DFT results

Task: estimate the LAK result for SrK2P6 (R-3m, No. 166).
Answer: magnetization M 0.00 Bohr magnetons per atom

Task: estimate the HSE06 hybrid DFT result for HfSeS (P2_1/m, No. 11).
Answer: computed direct band gap 1.61 eV and computed band gap including spin-orbit coupling 1.31 eV

Task: estimate the G0W0 from r²SCAN result for PtSrBaH6 (Aea2, No. 41) (start: r²SCAN).
Answer: smallest direct quasiparticle gap from G0W0 on top of r2SCAN 2.63 eV and Eg,dir − Eg (G0W0 on r2SCAN) 0.03 eV

Q: What does r2SCAN meta-GGA give for MnLi2TeO6 (R-3, No. 148)?
A: The maximum magnetic moment on an individual atom is 2.48 μB, the net magnetization is 0.00 T and the E(lowest non-FM order) − E(FM) is -4 meV per magnetic atom.

Q: What does r2SCAN meta-GGA give for Fe2Mn4Si2B (Amm2, No. 38)?
A: The density is 6.34 g/cm³, the energy above the convex hull of competing phases is 24 meV atom⁻¹, the atomization energy per atom is 4.51 eV/atom and the Fermi-level density of states is 0.44 per eV per atom.

Task: estimate the an optimally tuned hybrid (PBE-based) result for Te2SO7 (Pmn21).
Answer: optimally tuned short-range exact-exchange fraction 23.3 % and Wannier function spread (tuning orbital) 0.95 Å²

Q: What does r²SCAN+rVV10 give for Na2Sb3F11 (C2/m, No. 12)?
A: The magnetization M is 0.00 Bohr magnetons per atom.

Task: estimate the HSE06, on r²SCAN's cells result for PdHgF4 (P4/mbm, No. 127).
Answer: HSE06 band gap pressure coefficient 45 meV per GPa and dE_g/d(ln V) (HSE06) -4.11 eV

Q: What does r2SCAN meta-GGA give for Co2Fe3 (R-3m, No. 166)?
A: The magnetization M is 2.39 Bohr magnetons per atom.

Task: estimate the r²SCAN+U result for Fe2LaSrO6 (C2/m, No. 12).
Answer: decomposition energy per O2 released 1.44 eV per molecule and relative mass loss Δm/m0 for the first O2 release step 1.8 %

Q: What does PBEsol+DMFT at 600 K, paramagnetic give for MnCa2Te3 (P-3m1, No. 164) (double counting: following, kelvin: 600)?
A: The DMFT-calculated electronic gap of the paramagnet is 1.9 eV, the maximum persistent local moment μ_loc (one Cartesian component, paramagnetic DMFT) is 4.8 μB and the largest unscreened (instantaneous) local moment along one axis within DMFT is 4.85 μB.

Task: estimate the r²SCAN+U result for Li4MnFe3O8 (C2/m).
Answer: computed direct band gap 1.24 eV